Computed values

calcium lanthanum gallium phosphide (CaLaGaP) in Cmcm, No. 63
functional: SCAN
atomic volume: 27 Å³ per atom

palladium gallium selenide (PdGa2Se4) in I-42d, No. 122
functional: r2SCAN+rVV10
magnetic moment: 0.0 μB/atom

lanthanum gallium phosphide (LaGa2P3) in Cmc21, No. 36
functional: r2SCAN+rVV10
magnetic moment: 0.0 μB/atom

SnAlCuGeAs4 in I-4, No. 82, NSP calculation
functional: r²SCAN
density ρ: 5.15 g/cm³